formula, symmetry, theory, density of states within about 0.4 eV of the Fermi level [states/eV per atom]
MgCdCu₄O₆, "Pmm2, #25", PBEsol+SOC, 0.326
Al, "R-3m, #166", DFT-r2SCAN, 0.209
Mo3AlCN, P-3m1, SCAN+rVV10, 0.733
PdNi₂Cd₃, "P4/mmm, #123", DFT-HSE06, 0.305